When lead silicide (Pb3Si) [#160] is calculated with RPBE, the DOS within ~0.2 eV of E_F is 0.266 states/eV per atom. We ran rev-vdW-DF2 on a sheet of magnesium carbide (MgC12) (lattice fixed to that of CdC12) and found that its DOS within ~0.2 eV of E_F is 0.066 states/eV per atom. When Pb2FeNbO6 [P4/mmm] (+0.8% biaxial strain in the (001) plane) is calculated with PBEsol, the DOS within ~0.2 eV of E_F is 0.338 states/eV per atom, the spin polarization P close to the Fermi level is -48.35 % and the largest local spin magnetic moment μ_spin is 2.981 Bohr magnetons. In experiments on unstrained PbFe0.5Nb0.5O3 (alloy, rhombohedral perovskite, R3), the ordered moment is 2.55 μB (polycrystal, for Fe, 4.2 K, neutron diffraction). We ran WC on the Fe-Co-Pd compound Fe5Co3Pd2 [#123] and found that its DOS within ~0.2 eV of E_F is 0.664 states/eV per atom, its spin polarization P close to the Fermi level is -56.30 % and its largest local spin magnetic moment μ_spin is 2.841 Bohr magnetons. We ran PBEsol on ordered Ta0.5Nb0.5Pt3 [#123] and found that its DOS within ~0.2 eV of E_F is 1.293 states/eV per atom. When TiCoSi [P-62m] is calculated with optB88-vdW, the DOS within ~0.2 eV of E_F is 0.737 states/eV per atom. We ran optB88-vdW on tungsten rhenium selenide (WReSe4) [#187] and found that its DOS within ~0.2 eV of E_F is 0.564 states/eV per atom. We ran GFN1-xTB (tight binding) on Si2CGe [#31] and found that its DOS within ~0.2 eV of E_F is 0.058 states/eV per atom. When L12 ScPt3 [#221] is calculated with PBE, the DOS within ~0.2 eV of E_F is 0.709 states/eV per atom and the mean magnitude of the group velocity on the Fermi surface is 3.770 10⁵ m/s. We ran WC on L10 NiPd and found that its DOS within ~0.2 eV of E_F is 1.690 states/eV per atom, its mean magnitude of the group velocity on the Fermi surface is 2.718 10⁵ m/s, its spin polarization P close to the Fermi level is -76.14 % and its largest local spin magnetic moment μ_spin is 0.798 Bohr magnetons. When cobalt iodide (CoI2) [#164] is calculated with rev-vdW-DF2, the DOS within ~0.2 eV of E_F is 0.855 states/eV per atom, the mean magnitude of the group velocity on the Fermi surface is 2.368 10⁵ m/s, the spin polarization P close to the Fermi level is 98.05 %, the Voigt–Reuss–Hill shear modulus is 13.43 GPa, the E_Hill is 34.99 GPa and the elastic stiffness coefficient c11 is 82.64 GPa. We ran r2SCAN on ZrNbO4 [P4/mmm] and found that its DOS within ~0.2 eV of E_F is 0.752 states/eV per atom.